DFT results

formula & system & theory & remark & common logarithm of the uptake rate on bare Si normalized to that on Al$_2$O$_3$ at 400 °C \\
\hline
bare Si(100), with buckled dimers (p(2×2)) versus amorphous Al2O3 with 7.2 OH per nm² & initial uptake of BCl3 with no inhibitor, precursor at 10 Pa & transition-state theory on r2SCAN+rVV10 (no better than guessing on published processes) & this method missed its lab check on sticking probabilities; first steps on ideal surfaces, not a film's selectivity; one patch of a glass that a learned potential made; the slab has a lower form; this approach missed its lab check on selectivity; uptake on bare Si may be too high & -0.1 \\